{"compound": "OH-terminated amorphous HfO2 (6.7 OH nm⁻²)", "system": "(cyclopentadienyl)tris(dimethylamido)hafnium adsorbed on a full inhibitor layer of 1,3-dimethylimidazol-2-ylidene (bound by IMe + H* → C5H9N2*; 0.8 per nm²), slab cell with a surface area of 1.19 nm²", "method": "transition-state theory on rev-vdW-DF2//r2SCAN+rVV10", "remark": "not checked against measurements; it binds more strongly between the inhibitors; one patch of a glass that a learned potential made; with estimated vibrations", "base-10 logarithm of the rate constant for desorption of the intact molecule in s⁻¹ at 150 °C": 11.4}